Within r2SCAN meta-GGA, BaCaCu4Si4N2 (space group Cmmm) (remark: doubtful: the cell and its end members may not have kept one structure) is found to have a mixing enthalpy with respect to I4/mmm CaCu<sub>2</sub>Si<sub>2</sub>N and I4/mmm BaCu<sub>2</sub>Si<sub>2</sub>N of 21.67 meV per atom.